[r2SCAN] magnesium monoxide [Fm-3m], Ge_Mg, 1 of 27 replaced: substitution energy = 6.05 eV
[r2SCAN] LTO lanthanum copper oxide, Cr_Cu, 1 of 4 replaced: substitution energy = -3.23 eV
[SevenNet-0 (machine-learned potential)] Sc3Ir2CoSn3 [P-62m], Ti substituting for Sc, 1 in 9: substitution energy = 0.61 eV
[vdW-DF2] La6As2SbBi3 [P-1], Te_Bi (site 2 of 2), 1 of 9 replaced (remark: doubtful: it includes the strain energy of another functional's geometry): substitution energy = -1.46 eV
[HSE06] ZnGeO3 [Pnma], Pt substituting for Zn, 1 in 8 (remark: doubtful: it includes the strain energy of another functional's geometry): substitution energy = 4.85 eV
[PBEsol] ZrTi4Pt3Si8 [Pm], Pd_Pt (site 2 of 3), 1 of 6 replaced: substitution energy = 0.12 eV
[SevenNet-l3i5 (machine-learned potential)] Mo3NiB3 [Cmcm], Ta_Mo (15-fold site), 1 of 18 replaced: substitution energy = -0.57 eV
[r2SCAN] MnCo2Ge [Fm-3m], In substituting for Co, 1 in 16: substitution energy = 2.63 eV
[PBEsol] D022 vanadium trialuminide, Ga_Al (site 1 of 2), 1 of 27 replaced: substitution energy = 0.01 eV
[SCAN+rVV10] keithconnite (Pd20Te7), S_Te (12-fold site), 1 of 14 replaced (remark: doubtful: it includes the strain energy of another functional's geometry): substitution energy = 1.26 eV
[r²SCAN+D3(BJ)+SOC] L12 AuCu3 [Pm-3m], Ca_Au, 1 of 8 replaced: substitution energy = 1.18 eV
[MACE-MPA-0 (machine-learned potential)] orthorhombic lead zirconium oxide, Ag_Pb (8-fold site), 1 of 8 replaced: substitution energy = 2.14 eV
[r²SCAN+rVV10] SrFe2NAs [Cmcm], P_As, 1 of 6 replaced (remark: doubtful: it includes the strain energy of another functional's geometry): substitution energy = -4.16 eV
[LDA] YAl3C3 [P63/mmc], Cd_Al (3-fold site), 1 of 24 replaced (remark: doubtful: it includes the strain energy of another functional's geometry): substitution energy = 3.94 eV
[HSE06] Zr3FeN [Cmcm], Al_Fe, 1 of 6 replaced (remark: doubtful: it includes the strain energy of another functional's geometry): substitution energy = -1.53 eV
[LDA] ordered CaSn0.75Ge0.25N2 [R-3m], In_Sn, 1 of 6 replaced (remark: doubtful: it includes the strain energy of another functional's geometry): substitution energy = 1.33 eV
[PET-OMat-S (machine-learned potential)] Pt2S2SeTe [Cm], Cr substituting for Pt (next to 1 S, 2 Se and 3 Te), 1 in 12 (remark: doubtful: it includes the strain energy of another functional's geometry): substitution energy = 0.30 eV
[r2SCAN] HfSeTe [P3m1], Bi substituting for Se (site 1 of 4), 1 in 16 (remark: doubtful: it includes the strain energy of another functional's geometry): substitution energy = 2.99 eV
[SevenNet-l3i5+D3(BJ) (machine-learned potential)] BaCdOSe [P63mc], In_Cd, 1 of 8 replaced: substitution energy = -0.12 eV
[r2SCAN] ordered In0.25Ga0.75P0.75As0.25 [R3m], Si_As, 1 of 4 replaced: substitution energy = 1.40 eV
[MACE-MPA-0 (machine-learned potential)] Au2InSn3 [P-6m2], Hg substituting for Au (next to 1 Au, 1 In and 6 Sn), 1 in 12: substitution energy = 0.69 eV
[LDA] barium silicide [P4332], Rb_Ba, 1 of 8 replaced (remark: doubtful: it includes the strain energy of another functional's geometry): substitution energy = 1.32 eV
[TM] Ba2RuFeO6 [Fm-3m], S_O, 1 of 24 replaced (remark: not the ground state; doubtful: it includes the strain energy of another functional's geometry): substitution energy = 3.25 eV
[PBEsol] RbCrCl3 [C2/c], Sb_Cr (site 2 of 2), 1 of 8 replaced (remark: not the ground state): substitution energy = 1.49 eV